Calculated properties

| formula | space group | theory | remark | magnetic moment [μB/atom] |
|---|---|---|---|---|
| CsSnBi | C2221 | r²SCANh | - | 0.00 |
| Cd4Te3S | #160 | r2SCAN | - | 0.00 |
| ZrVB2O6 | #148 | r2SCAN | - | 0.00 |
| LiBa2ZrP3O12 | #173 | r2SCAN | - | 0.00 |
| GeSiAsP | R3m | r²SCAN+rVV10 | - | 0.00 |
| Cs2WO6Te | #11 | HSE06 | - | 0.00 |
| Sc-Ta-Be compound ScTaBe7 | #166 | r2SCAN | - | 0.00 |
| SrZn2Al2Ge2 | P-3m1 | r2SCAN | - | 0.00 |
| CaLaZnNbN4 | I-4 | r2SCAN | - | 0.00 |
| Cd2MgRbCsTe4 | #46 | r²SCAN+rVV10 | - | 0.00 |
| titanium molybdenum nitride TiMo3N4 | #42 | r2SCAN | - | 0.00 |
| AlZnSbTe | #24 | r2SCAN | - | 0.00 |
| cadmium chloride CdCl2 | #166 | HSE06+D3 | - | 0.00 |
| Li4Tl(CN2)2(NH2) | Cmm2 | r²SCAN+rVV10 | - | 0.00 |
| Ac3GeSe2 | Immm | r²SCAN+rVV10 | - | 0.00 |
| barium silicide BaSi2 | #141 | r²SCAN+rVV10 | - | 0.00 |
| CuBeO2 | P42/mmc | r²SCAN+U | - | 0.00 |
| rock-salt SnTe | - | r²SCAN+rVV10 | - | 0.00 |
| BiAsO3 | Cc | r²SCAN+D4 | - | 0.00 |
| Fe5Ga10Ge | P2/m | r2SCAN | - | 0.00 |
| cesium gallium phosphide CsGaP2 | #14 | r2SCAN | - | 0.00 |
| Lu2MoO6 | C2/c | r²SCAN+U | - | 0.00 |
| lanthanum oxide LaO | #225 | PBEsol | - | 0.00 |
| Dy2CuAg | Fm-3m | PBEsol | 4f moments left out | 0.00 |
| hafnium tantalum carbide HfTa2C2 | #166 | r2SCAN | - | 0.00 |
| BaAcCoNiC4 | P41 | r²SCAN+rVV10 | - | 0.00 |
| zinc beryllium selenide ZnBe2Se3 | #9 | r²SCAN+rVV10 | - | 0.00 |
| Ag2O3 | Fdd2 | r²SCAN+U | - | 0.00 |
| sodium vanadium telluride Na2VTe2 | #166 | HSE06+D3 | the magnetic order is undecided | 0.60 |
| In6Cu2O5Br5 | #63 | r2SCAN | - | 0.00 |
| barium indium oxide BaInO3 | #221 | r2SCAN | - | 0.20 |
| WOsGe | F-43m | HSE06 | - | 0.00 |